DFT results

We ran PET-OMat-S (machine-learned potential) on a neutral I-on-Sn antisite in Cs2SnBrI5 [I4mm] (36-atom cell, from the pure elements) and found that its formation energy is 3.0 eV.